DFT results

Task: estimate the RPBE on rescaled r²SCAN geometries result for an isolated [111] wire in vacuum, 0.87 nm in diameter, of RuSi (space group Pm-3m) (24-atom Ru12Si12 repeat unit, axial transport at 300 K) (remark: not checked against measurements).
Answer: ballistic conductance 6.85 G₀, ballistic conductance per cross-sectional area 0.881 ×10¹⁵ S/m², ratio to the bulk's ballistic conductance per area 1.98 and ratio to the bulk's conductivity (at the same constant relaxation time) 0.687

Q: What does HSE06 give for an O monovacancy near the interface of Al2O3-capped, In-terminated InP(001) (0.7 Å into the amorphous Al2O3 from interface 2, the lower cation-terminated (001) face of InP against Al2O3, at a site bonded to 2 Al + 1 In, Fermi level at the VBM of InP, against O2 molecules) (remark: one site in one model; not checked against measurements)?
A: The formation energy (charge +1) is 4.80 eV and the formation energy (charge 0) is 4.83 eV.

Q: What does PBEsol ΔSCF on r²SCAN+rVV10 geometries give for a Si atom (bonded to N and 3 C) of intact adsorbed SiMe3(NMe2) on hydroxylated (0001) surface of wurtzite ZnO with 5.6 bridging OH groups per nm² (areal coverage of 0.92 per square nanometer) (remark: not checked against measurements; the slab has an unscreened polarization field; a bond of the surface opens)?
A: The core-level Si 2p3/2 binding-energy shift (relative to Si bonded to N and 3 C in gaseous SiMe3(NMe2)) is -1.05 eV.

Q: What does r²SCAN+rVV10 give for one Sr atom on free-standing monolayer 1T-PtSe2 with one Se vacancy in the upper face (where it lands from below)?
A: The Bader charge of Sr is 1.51 e, the Hirshfeld moment of Sr is 0.00 μB, the net spin moment is 0.0 μB, the shortest Sr-Se distance is 2.87 Å and the shortest Sr-Pt distance is 3.05 Å.

Q: What does r²SCAN give for titanium-site niobium in TiAlN2 (space group I4_1/amd) (ordered alloy)?
A: The Bader charge of Nb is 1.88 e, the magnetic moment of Nb is 0 μB, the relaxation volume is 3.2 Å³ and the shortest Nb-N distance is 2.12 Å.

Q: What does LAK on r²SCAN geometries give for a Zn atom (bonded to 4 O; 3.98 Å from the defect) at an O vacancy (charge +2; the missing O was bonded to 4 Zn; nearest metals Zn at 2.1 Å, Zn at 2.4 Å, Zn at 2.6 Å, Zn at 3.0 Å and Ga at 3.2 Å) in amorphous oxide of Ga and Zn in the atomic ratio 1:5 (remark: such values missed their lab check; a learned potential made the glass; includes a lasting rearrangement of the glass)?
A: The quadrupole coupling C_Q of ⁶⁷Zn is 17.2 MHz.

Q: What does PBEsol on r²SCAN geometries give for an extra Co atom in densified amorphous SiO2 (q = +3, midgap Fermi level, mean over the most stable site in each supercell) (remark: not checked against measurements; the glass is a bond-switching model; charge or spin leaves the guest in some cells)?
A: The solution energy (against bulk Co) is 8.20 eV and the solution energy (against a free Co atom) is 2.38 eV.

Q: What does harmonic transition-state theory on rev-vdW-DF2 give for decomposition of RhCl(CO)2* to Rh(CO)2* + Cl* on Al/Rh-terminated RhAl(110) preloaded with 5.9 Cl/nm² (A = 1.01 nm²) (remark: this method missed its lab check on clean surfaces' barriers; the saddle has no imaginary mode on a rigid slab; may be too fast, as any rise to the separated fragments isn't counted)?
A: The log10 of the reaction probability per collision from the gas (300 °C, if the layer doesn't block it) is 0.0.

Task: estimate the optB88-vdW//rev-vdW-DF2 result for CH2OH adsorbed on Ru(10-15) precovered with 1.2 dmpd per nm² (1.69 nm² cell, dmpd: 2,4-dimethylpentadienyl) (remark: the same calculation in rev-vdW-DF2 missed its lab check on clean surfaces; the clean surface's cell may differ in width).
Answer: change in adsorption energy from the clean surface (positive if weaker) 0.07 eV

Task: estimate the r²SCAN-D4//ωB97X-D3(BJ) result for the gas-phase ion-pair formation e⁻ + ReO(NMe2) → ReO⁻ + NMe2⁺ (rearranged) + e⁻ (remark: not checked against measurements).
Answer: thermochemical threshold energy at 0 K 8.49 eV

Q: What does r²SCAN+rVV10 give for the etch step (*N)2(*NH)GaBr → the surface without it + GaBr(g) (GaBr leaving; once the site has reacted with 1 HBr) on GaN(10-10) (clean surface) (in-plane cell area of 0.99 nm²) (remark: it's only for a move to another site; the saddle covers only part of the step; the saddle may be that of another motion)?
A: The zero-point correction to the activation barrier is -0.08 eV.

Q: What does DD-r²SCAN give for a pair made of a sulfur substitutional and a bismuth substitutional in diamond cubic Si (minimum-energy configuration at every charge state)?
A: The transition level above valence band (+1/0) is 0.94 eV, the pressure coefficient of the transition level's height above the valence band (+1/0) is -5 meV/GPa and the pressure coefficient of the transition level's depth below the conduction band (+1/0) is -12 meV/GPa.

Task: estimate the ωB97M-V with measured sublimation enthalpies and rev-vdW-DF2's formation energy of the solid result for the reaction Ti(N(CH3)2)3Cp(g) + 1/2 Si2Cl6(g) → TiSi(s) + 4 C2H4(g) + 3 HCN(g) + 1/2 H2(g) + 3 HCl(g) (remark: this method missed its lab check).
Answer: reaction enthalpy at 298 K 8.18 eV

Q: What does ωB97M-V//ωB97X-D3(BJ) give for the gas-phase dissociative electron attachment e⁻ + PtF(acac) → Pt(acac)⁻ + F (acac: acetylacetonato) (remark: not checked against measurements)?
A: The thermochemical threshold energy at 0 K is 3.33 eV.

Task: estimate the PBE0-D3(BJ)/SMD//B3LYP-D4 with no outer waters result for the reaction [Ca(H2O)9]²⁺ + C10H12N2O8⁴⁻ = [Ca(C10H12N2O8)(H2O)2]²⁻ + 7 H2O in water (ligand, in any protonation state: ethylenediaminetetraacetate) (remark: the same calculation in ωB97M-V/SMD missed its lab check; the method's mean absolute error on like measurements is 10.0 log units).
Answer: log10 of the binding constant at 25 °C 36.8

Q: What does HSE06 ΔSCF on r²SCAN geometries give for beryllium-site boron in wurtzite BeO (space group P6_3mc) (charge -3, atom: O with 1 B at 1.38 Å and 2 Be at 1.53 to 1.57 Å, 1.4 Å from the defect) (remark: such values missed their lab check)?
A: The core-level O 1s binding-energy shift (relative to the perfect crystal) is -2.75 eV.